First-principles data

We ran hybrid DFT (HSE06) on H2 Hf1 Se1 (Pmn2$_1$) and found that its volume is 11.9 Å³/atom.